OH-covered amorphous SiO2 (4.1 nm⁻²), etch step (*O)2Si(OH)2 + H2O(g) + H2O(g) → (*O)Si(OH)3 + *OH + H2O(g) (H2O breaking the Si-O back bond, with a second H2O as the proton's relay), four-coordinate silicon site, initial bond distances to oxygen 1.60, 1.63, 1.64 and 1.64 Å, 1.45 nm² cell by transition-state theory on rev-vdW-DF2//r²SCAN+rVV10 (remark: r2SCAN+rVV10 missed its lab check on barriers; a higher saddle may lie on the way; one patch of a glass that a learned potential made; one site of one small amorphous model; the surface is metastable, as it has a lower form) → log10 of the kinetic constant in s⁻¹ for the adsorbed molecule passing over the barrier at 25 °C -9.3, log10 of the kinetic constant in s⁻¹ for the adsorbed molecule passing over the barrier at 250 °C -1.2, log10 of the kinetic constant in s⁻¹ for the adsorbed molecule passing over the barrier at 600 °C 3.0
bare RuAl(110), surface Ru atom (bonded to 2 H, 6 Al and 4 Ru; 0.1 Å above the adsorbate-free surface's top heavy atom) beside intact adsorbed H2, coverage 1.00 per nm² by RPBE ΔSCF on r²SCAN+rVV10 geometries (remark: its lab check passed, but had no case like this; partly dissociated, with a bond stretched by over 18%; its calibration, in a metal, may not carry over) → binding energy of the Ru 3d5/2 photoemission line (zero at the Fermi level, calibrated using one measured line) 279.05 eV
tetragonal (P42/nmc) phase of Hf0.5Zr0.5O2 doped with Nd on 12.5% of cation sites, with 3.12% of the O sites vacant for charge compensation, zero stress, one Hf14Zr14Nd4O62 special quasirandom structure (SQS) by r²SCAN+rVV10 → ECN of Nd 7.7, average length of bonds to Nd 2.399 Å, ECN of Hf 6.6, average length of bonds to Hf 2.138 Å, ECN of Zr 7.0, average length of bonds to Zr 2.163 Å
gas-phase ion-pair formation e⁻ + ZnCpMe → ZnMe⁺ + Cp⁻ + e⁻ by ωB97M-V//ωB97X-D3(BJ) (remark: not checked against measurements) → thermochemical threshold at 0 K 8.56 eV
clean Mo(110), reaction Mo(C6H6)2 → C12H11Mo* + H* (by C-H scission) at a full inhibitor layer of (dimethylamino)trimethylsilane (bound by SiMe3(NMe2) → SiC5H14N* + ½ H2; 2.0 per nm²), less one molecule per cell,, 1.54 nm² of surface per supercell by r²SCAN+rVV10 → transition-state Bader charge of the reacting Mo atom 0.29 e, transition-state Bader charge of the reacting C atom -0.38 e, transition-state Bader charge of the reacting H atom -0.17 e
gas-phase reaction AlHI2 → AlHI + I by ωB97M(2)//PBE0-D3(BJ) (remark: not checked against measurements) → enthalpy of bond dissociation at 298 K 340.0 kJ mol⁻¹
bare, unpassivated (100) TiN, surface Ti atom (bonded to 5 N, and to F of the adsorbate; 0.1 Å above the adsorbate-free surface's top heavy atom; one of 2 alike) beside reacted octafluorocyclobutane (split into C4F6 (on Ti) and 2 × F (on Ti)), at a coverage of 0.86/nm² by r²SCAN ΔSCF on r²SCAN+rVV10 geometries (remark: its lab check passed, but had no case like this; its calibration, in a metal, may not carry over; other products may be lower) → binding energy of the Ti 2p3/2 photoemission line (zero at the Fermi level, calibrated using one measured line) 455.56 eV
nitrogen incorporated in place of oxygen in an amorphous In-Ga-O network (In-to-Ga ratio of 1 to 1), O site originally coordinated by two Ga at 1.84 and 1.85 Å and one In at 2.18 Å by HSE06 (relaxed in HSE06) (remark: a learned potential made the glass; not checked against measurements, and a related check on crystals missed; the RPA puts such levels lower in energy; one site in one model) → E_c − ε(1+/1-) 1.34 eV
*CH3CH(CH3)CH3 → *CH3CH(CH2)CH3 + *H on the Al/Ni-terminated NiAl(110) facet by RPBE//rev-vdW-DF2 (remark: the reactant is unbound in this method, so this means little) → activation energy from the adsorbed reactant 1.61 eV
fluorinated β-Ga2O3(010) with 11.6×10¹⁴ F/cm², reaction Ga(dmae)* + F* + Hdmae(g) → Ga(dmae)2* + HF(g) (dmae = 2-dimethylaminoethoxide) at a top Ga atom (originally bonded to 3 F and 2 O), periodic surface cell, 1.37 nm² in area by r²SCAN+rVV10 (remark: not checked against measurements; a state may be metastable; the surface is metastable, as it has a lower form) → ΔE_uptake of the ligand -0.65 eV
tungsten at the coincidence-lattice interface of iridium (111) with the titanium-terminated (111) face of TiN, minimum-energy site, areal solute density 1/1.02 nm⁻², commensurate 16:13 surface cells, θ = 13.9°, ε(TiN) = 0.8%, 0.8% by r2SCAN (remark: an idealized interface, with no sites tried inside the TiN) → solute-to-nearest-Ir distance for the W solute 2.68 Å, Q_Bader(W solute) 1.34 e, on-site moment of the W solute by Hirshfeld population analysis 0.00 μ_B, site volume of the W solute from Voronoi tessellation 14.1 Å³
180° DW on (11-20) in wurtzite-type AlP, a-plane (armchair) inversion domain boundary, -3% basal-plane biaxial strain by r²SCAN+rVV10 (remark: not checked against measurements) → domain wall energy 306.1 mJ/m², domain-wall motion barrier per unit wall area 294.3 mJ/m², ΔP (across the wall) 198.1 μC/cm²